First-principles data

## Cu Σ9(114) GB (model 2) with one interstitial C atom at position 1 and one substitutional C atom at the large-volume site
r2SCAN (our DFT code, on a learned potential's structure) results
GB resistance-area product (RA): 0.476 fΩ m²

## (10-12) grain boundary in ruthenium with carbon occupying interstitial position 1
LDA (CP2K, on a learned potential's structure) results
GB resistance-area product (RA): 0.683 fΩ m²